F_O in an amorphous HfO2/amorphous SiO2 stack between TiN(001) electrodes with 1.7 excess O per nm², 7.5 Å from the electrode's outer plane at interface 1 (with the amorphous HfO2), in the amorphous HfO2, at a site bonded to 3 Hf, 8.6×10¹³ per cm² by HSE06 hybrid DFT (remark: one site in one model; includes a wider rearrangement of the stack; not checked against measurements) => defect formation energy for electrons exchanged with the electrode Fermi level, with respect to F2 and O2 molecules 1.30 eV
Al substituting for Ta in a stack of amorphous SiO2 sandwiched between TaN(001) electrodes, with 4.0 nm⁻² of excess O, at interface 1, 2.1 Å away from the last atomic plane of the electrode, bonded to 5×N and 1×O, 8.0×10¹³ cm⁻² by DFT (PBEsol) (remark: one site in one model; the defect moves or rebonds away from this site; includes another atom's leaving its site; not checked against measurements) => formation energy at the electrode's Fermi level (against fcc Al and bcc Ta) -0.55 eV
C on O's site in a stack of monoclinic HfO2(001) between TiN(111) electrodes, at interface 1, 1.4 Å away from the last atomic plane of the electrode, bonded to 2×Hf and 1×Ti, 6.3×10¹³ cm⁻² by r2SCAN meta-GGA (remark: one site in one model; the defect moves or rebonds away from this site; not checked against measurements) => ΔEf at the electrode Fermi energy (reference states: graphite, O2 molecule) 4.83 eV